DFT results

Within rev-vdW-DF2//r²SCAN+rVV10, the reaction Cl(g) → Cl(surface) on Al(100) slab, initially bare, with Cl surface coverage of 9.4 atoms per square nanometre (1.27 nm² surface cell) (remark: r2SCAN+rVV10 missed its lab check; a rebuilt layer, which a real surface needn't reach) is found to have an average reaction energy from zero to this coverage of -3.64 eV.